LAK gives IrPtBaGe$_{2}$ in I-4m2 (remark: doubtful: it includes the strain energy of another functional's geometry) a formation energy per atom of -0.7 eV per atom.
PBE+U predicts that VHfSr$_{2}$O$_{6}$ in P-1 has a formation energy per atom of -3.4 eV per atom.
DFT-PBEsol predicts that HgGe$_{2}$SnS$_{4}$ in Cmmm has a formation energy per atom of -0.3 eV per atom.
PET-OMat-S (machine-learned potential) gives V$_{3}$TeSe$_{5}$ in Cm (remark: doubtful: it includes the strain energy of another functional's geometry) a formation energy per atom of -0.6 eV per atom.
RPA@r2SCAN predicts that ordered W$_{0.5}$Mo$_{0.5}$Ru in P4/mmm has a formation energy per atom of 0.1 eV per atom.
PET-OMat-S (machine-learned potential) predicts that In$_{9}$AgNi$_{5}$ in P31m has a formation energy per atom of -0.1 eV per atom.
DFT (r2SCAN) predicts that Al$_{4}$V$_{5}$ in I4/mmm has a formation energy per atom of -0.2 eV per atom.
DFT-PBEsol gives BiNa$_{2}$Cs in Fm-3m a formation energy per atom of -0.4 eV per atom.